decomposition of surface-bound SiClCH3 to surface-bound SiCH3 and chlorine adatom on Mo(110) by r²SCAN+rVV10//rev-vdW-DF2 (remark: the same calculation in rev-vdW-DF2 missed its lab check; the saddle is mainly another motion than the bond's breaking) => activation energy (Ea) relative to the adsorbed reactant state 0.04 eV
the reaction RuO(acac)* → RuO* + acac* on Ru(10-11), acac: acetylacetonate by r²SCAN+rVV10//rev-vdW-DF2 (remark: the same calculation in rev-vdW-DF2 missed its lab check; DFT didn't follow the whole path) => activation energy (Ea) relative to the adsorbed reactant state 1.17 eV
SiClF* → SiCl* + F* on Ni/Si-terminated NiSi(111) by optB88-vdW//rev-vdW-DF2 (remark: the same calculation in rev-vdW-DF2 missed its lab check; the surface itself rearranges) => activation energy (Ea) relative to the adsorbed reactant state 0.52 eV
PH2* → PH* + H* on Al/Ni-terminated NiAl(110) by optB88-vdW//rev-vdW-DF2 (remark: the same calculation in rev-vdW-DF2 missed its lab check) => activation energy (Ea) relative to the adsorbed reactant state 0.30 eV
decomposition of surface-bound AlH3F to surface-bound AlH2F and hydrogen adatom on W(110) by rev-vdW-DF2 (remark: this method missed its lab check) => activation energy (Ea) relative to the adsorbed reactant state 0.05 eV
splitting of SiCl2CH2CHCH2* into CH2CHCH2* + SiCl2* on the mixed cobalt/silicon-terminated CoSi(100) surface by optB88-vdW//rev-vdW-DF2 (remark: the same calculation in rev-vdW-DF2 missed its lab check) => activation energy (Ea) relative to the adsorbed reactant state 0.88 eV
the reaction CFCOH* → CFCO* + H* on Rh(211) by rev-vdW-DF2 (remark: this method missed its lab check) => activation energy (Ea) relative to the adsorbed reactant state 0.85 eV, apparent activation energy relative to the gas-phase reactant -3.86 eV
the reaction CH3CH2C* → CH3CHC* + H* on Si-terminated TaSi2(10-12) by rev-vdW-DF2 (remark: this method missed its lab check) => activation energy (Ea) relative to the adsorbed reactant state 0.75 eV
surface reaction SiBr2I(ads) → SiBr2(ads) + I(ads) on C49-TiSi2(021) with Si termination (lattice parameters a < c < b) by r²SCAN+rVV10//rev-vdW-DF2 (remark: the same calculation in rev-vdW-DF2 missed its lab check; the surface itself rearranges; a bond is so stretched that an adsorbate may be little more than its pieces; a lower path, on which other bonds change too, may exist; the barrier may be far too high, as the path may not begin at the reactant's lowest pose) => activation energy (Ea) relative to the adsorbed reactant state 0.36 eV
CHCHCHCH* fragmentation step giving CHCHCH* + CH* on a θ-CuAl2(001) slab terminated by Al by r²SCAN+rVV10//rev-vdW-DF2 (remark: the same calculation in rev-vdW-DF2 missed its lab check) => activation energy (Ea) relative to the adsorbed reactant state 0.94 eV
the reaction CHNH* → HCN* + H* on Al/Rh-terminated RhAl(110) by optB88-vdW//rev-vdW-DF2 (remark: the same calculation in rev-vdW-DF2 missed its lab check; further bonds break past the saddle) => activation energy (Ea) relative to the adsorbed reactant state 1.52 eV
surface reaction SiHCl* → SiCl* + H* on the Si-terminated MnP-type RhSi(011) surface (axes b < a < c) by rev-vdW-DF2 (remark: this method missed its lab check) => activation energy (Ea) relative to the adsorbed reactant state 0.49 eV
dissociation of adsorbed Mo(NH)F3 into adsorbed MoNF3 and H on Mo/N-terminated β-Mo2N(001) by optB88-vdW//rev-vdW-DF2 (remark: the same calculation in rev-vdW-DF2 missed its lab check) => activation energy (Ea) relative to the adsorbed reactant state 1.12 eV
the reaction Ru(acac)3* → Ru(CH3C(O)CC(CH3)O)(acac)2* + H* on Al-terminated RuAl(100), acac: acetylacetonate by RPBE//rev-vdW-DF2 (remark: a much lower path may exist) => activation energy (Ea) relative to the adsorbed reactant state 3.02 eV, apparent activation energy relative to the gas-phase reactant 2.16 eV
splitting of Al(CH3)Cl* into AlCl* + CH3* on the mixed aluminum/cobalt-terminated CoAl(110) surface by r²SCAN+rVV10//rev-vdW-DF2 (remark: the same calculation in rev-vdW-DF2 missed its lab check; the slab's lower magnetic state isn't used) => activation energy (Ea) relative to the adsorbed reactant state 0.29 eV
dissociation of adsorbed CH3C(O)CHCCH2 into adsorbed CH3CCHCCH2 and an adsorbed O atom on Si-terminated PtSi(011) (axes b < a < c) by r²SCAN+rVV10//rev-vdW-DF2 (remark: the same calculation in rev-vdW-DF2 missed its lab check) => activation energy (Ea) relative to the adsorbed reactant state 1.42 eV, apparent activation energy relative to the gas-phase reactant -2.35 eV